Computed values

Crystal & Symmetry & Case & Theory & Remark & Formation energy [eV] \\
\hline
In$_2$PSb & P1 & neutral phosphorus-on-antimony antisite (P$_{Sb}$) (site 2 of 2), 36-atom cell, μ$_i$ = μ$_i$(pure element) & MACE-MPA-0 (machine-learned potential) & - & -0.05 \\
Hf$_2$TiInN & P4/mmm & neutral titanium-on-indium antisite (Ti$_{In}$), 30-atom cell, μ$_i$ = μ$_i$(pure element) & TM & - & 0.04 \\
InGa$_2$AlAs$_4$ & I$\bar{4}$ & neutral aluminum-on-indium antisite (Al$_{In}$), 32-atom cell, μ$_i$ = μ$_i$(pure element) & PBEsol & - & -0.44 \\
ScZrZn$_2$ & P4/mmm & neutral scandium-site vacancy (V$_{Sc}$), 32-atom cell, μ$_i$ = μ$_i$(pure element) & r2SCAN & doubtful & 2.40 \\
Si$_6$CGe$_5$ & P1 & neutral carbon-on-germanium antisite (C$_{Ge}$) (site 3 of 3), 36-atom cell, μ$_i$ = μ$_i$(pure element) & PBEsol & - & 1.11 \\
CaScSe2 & P4/nmm & neutral Sc-on-Se antisite (next to 1 Ca and 5 Sc), 32-atom cell, from the pure elements & WC & doubtful: it includes the strain energy of another functional's geometry & 6.52 \\
Sr2Sc2O5 & C2/m & neutral O interstitial, 36-atom cell, from the pure elements & AM05 & doubtful: it includes the strain energy of another functional's geometry & -0.31 \\
PtNiF$_2$ & R$\bar{3}$m & neutral fluorine self-interstitial (F$_{i}$), 36-atom cell, μ$_i$ = μ$_i$(pure element) & LDA & doubtful: it includes the strain energy of another functional's geometry & -2.64 \\
ScRh$_2$PtB & P4/mmm & neutral rhodium-on-platinum antisite (Rh$_{Pt}$), 30-atom cell, μ$_i$ = μ$_i$(pure element) & MACE-MPA-0 (machine-learned potential) & - & -0.01 \\
Sr$_2$Pd$_4$AuGa$_3$ & P$\bar{4}$m2 & neutral gold self-interstitial (Au$_{i}$), 30-atom cell, μ$_i$ = μ$_i$(pure element) & PBEsol & doubtful: a label or description may not fit the structure that was computed & 0.37 \\
CrCuAl & P4/nmm & neutral aluminum-on-copper antisite (Al$_{Cu}$), 24-atom cell, μ$_i$ = μ$_i$(pure element) & LDA & doubtful: it includes the strain energy of another functional's geometry & 0.23 \\
Cd$_3$Se$_2$Te & I$\bar{4}$m2 & neutral oxygen at an interstitial site (O$_{i}$), 30-atom cell, μ$_i$ = μ$_i$(pure element) & r2SCAN & - & 0.08 \\
Ti$_3$Ta$_2$NbRu$_6$ & I4/mmm & neutral tantalum-site vacancy (V$_{Ta}$), 24-atom cell, μ$_i$ = μ$_i$(pure element) & r2SCAN & - & 1.55 \\
HfTa$_3$Nb$_2$N$_6$ & P3m1 & neutral hafnium-site vacancy (V$_{Hf}$), 48-atom cell, μ$_i$ = μ$_i$(pure element) & r2SCAN & - & 1.27 \\
TiFe$_3$Al$_2$ & P4/mmm & neutral aluminum-on-titanium antisite (Al$_{Ti}$), 24-atom cell, μ$_i$ = μ$_i$(pure element) & r2SCAN & doubtful: it includes the strain energy of another functional's geometry & 0.24 \\
Zr$_4$InC$_2$Se & P$\bar{6}$m2 & neutral zirconium-site vacancy (V$_{Zr}$) (site 2 of 2), 32-atom cell, μ$_i$ = μ$_i$(pure element) & r2SCAN & - & 5.36 \\
Al$_5$As$_2$Sb$_3$ & Cm & neutral aluminum-site vacancy (V$_{Al}$) (site 5 of 5), 70-atom cell, μ$_i$ = μ$_i$(pure element) & r²SCAN+D3(BJ) & doubtful: it includes the strain energy of another functional's geometry & 3.43 \\
Y6PdIn2 & P-62m & neutral In vacancy, 27-atom cell, from the pure elements & PBEsol & - & 2.22 \\
W$_2$SSe$_3$ & P3m1 & neutral tungsten self-interstitial (W$_{i}$), 48-atom cell, μ$_i$ = μ$_i$(pure element) & HSE06 & doubtful: it includes the strain energy of another functional's geometry & 5.91 \\
Ti$_4$AuGaC$_2$ & P$\bar{6}$m2 & neutral titanium-site vacancy (V$_{Ti}$) (site 2 of 2), 32-atom cell, μ$_i$ = μ$_i$(pure element) & LDA & doubtful: it includes the strain energy of another functional's geometry & 4.82 \\
Hf$_2$Pd$_9$Sn & P4/mmm & neutral hafnium-site vacancy (V$_{Hf}$), 24-atom cell, μ$_i$ = μ$_i$(pure element) & PBEsol & - & 5.25 \\
Cs$_2$PdAuO$_4$ & Amm2 & neutral cesium self-interstitial (Cs$_{i}$), 32-atom cell, μ$_i$ = μ$_i$(pure element) & HSE06 & doubtful: it includes the strain energy of another functional's geometry & -2.15 \\
TiNbMo$_2$ & Fm$\bar{3}$m & neutral titanium-on-niobium antisite (Ti$_{Nb}$), 32-atom cell, μ$_i$ = μ$_i$(pure element) & PET-OMAD-S (machine-learned potential) & - & 0.12 \\
Ti$_2$B$_3$ & Cmcm & neutral boron-site vacancy (V$_{B}$) (site 1 of 3), 50-atom supercell, B-rich conditions & HSE06 & doubtful: it includes the strain energy of another functional's geometry & 3.92 \\